Simulation summary

orthorhombic Ni2InCrO5 (space group Cmcm, no. 63) by PBE+U → atomic volume 12 Å³ per atom